{"compound": "PtCuZn3", "space_group": "C2/c", "method": "DFT (r2SCAN)", "closest atom–atom distance [Å]": 2.636}